Calculated properties

Formula & Space group & Functional & Real part of the dielectric constant at a wavelength of 633 nm & Imaginary part of the relative permittivity at 633 nm \\
\hline
cubic calcium antimonide Ca$_{4}$Sb$_{3}$ & I$\bar{4}$3d & r2SCAN+rVV10 & 8.8 & 0.37 \\
NaCl-type indium phosphide & - & r²SCAN & 21 & 5.5 \\
rhombohedral Y-Mg-Ru-Zn compound Y$_{4}$MgRu$_{2}$Zn & R$\bar{3}$m & r²SCAN & 4.1 & 14 \\
Zr6N & P-31m & r²SCAN & -0.53 & 25 \\